substitutional O on the C site near the SiO₂/4H-SiC(11-20) interface (interface 1, 2.5 Å inside the 4H-SiC) was studied in hybrid DFT (HSE06) (remark: one site in one model; shallow levels aren't counted), where its stable charge with the Fermi level at the VBM of 4H-SiC equals 1 e and its stable charge with the Fermi level at the CBM of 4H-SiC equals 0.00 e.